First-principles data

According to DFT-r2SCAN, V_{S} (q = 0) in SrS₂ (strontium disulfide) [#140] (supercell of 24 atoms, under sulfur-rich conditions) has a defect formation energy of 1.28 eV.

According to DFT-PBEsol, CuAu-ordered AlInAs2 [P-4m2] (under +2.4% of biaxial strain in the (001) plane (on the ordered crystal's own axes)) has a unit-cell edge length a of 4.258 angstrom and a lattice constant c of 5.704 angstrom.

At the PBE+D3(BJ) level, Ga_{Mg} in beta-magnesium chloride (sublattice concentration 1/9) shows a substitution energy of 3.66 eV.

At the DFT-HSE06 level, PdPtTe₄O₁₀ [#2] shows a calculated bandgap energy of 2.05 eV.

According to HSE06@PBE, the (110) surface of zinc-blende GaN [F-43m] (4.8 Å film) has a calculated bandgap energy of 2.28 eV. Experiment gives bulk GaN (zincblende, F-43m) a band gap of 3.3 eV (extrapolated to 0 K).

According to DFT-PBEsol, a slab model of the (001) surface of ZrC (zirconium carbide) (about 9 Å thick, with titanium in place of the outermost zirconium) has a D(E) averaged from about 0.2 eV below to about 0.2 eV above EF of 0.155 states/eV per atom.

At the SevenNet-0 (machine-learned potential) level, Ge_{Te} (q = 0) (next to 3 Sb) in Ge₂SbGaTe₅ [#156] (36-atom supercell, elemental reference states) (remark: doubtful: it includes the strain energy of another functional's geometry) shows a defect formation energy of 0.98 eV.

At the HSE06@PBE level, a CdMgSTe(112̄0) slab [#156] (6.5 Å slab) shows an E_vac − E_VBM of 6.30 eV.

According to DFT-PBEsol, Hf_{Zr} in rock salt zirconium nitride (sublattice concentration 1/16) (remark: doubtful) has a substitution energy of 0.07 eV.

According to PET-MAD-S 1.6+D3(BJ) (machine-learned potential), Al₂In₂GaAs₅ [#6] has a K0 of 64 GPa.

According to DFT-PBEsol, Mn_{W} (next to 8 W) in ordered W₀.₈Mo₀.₂ [#12] (sublattice concentration 1/28) has a unit-cell edge length a of 3.143 angstrom, a cell parameter along the b axis of 22.22 angstrom, a lattice constant c of 2.721 angstrom, an average nearest-neighbor distance at the 8-coordinate dopant site of 2.708 angstrom and a lattice volume change on a per-atom basis of -0.681 %.

According to DFT-PBE, MgCuCr4Se8 [F-43m] has an E_f of -0.59 eV per atom.

According to DFT-PBE, a 3C-silicon carbide(110) slab (7.7 Å film with H-terminated surfaces) has a calculated lowest direct bandgap of 2.181 eV. Experimentally, bulk SiC (3C, F-43m) has a smallest direct gap of 6.0 eV (298 K).

According to DFT-PBE, an ordered Hf₀.₅Ti₀.₅Si(010) slab [#11] (3.7 Å slab) has an E_vac − EF of 3.87 eV.

At the DFT-PBEsol level, V_{Be} (q = 0) in BeTiB [#187] (24-atom supercell) shows a D(E) averaged from about 0.4 eV below to about 0.4 eV above EF of 0.508 states/eV per atom.

According to PET-OMat-S (machine-learned potential), the (010) surface of CoNiCu [Imm2] (3.5 Å film) has a γ_surf of 2.10 J m-2.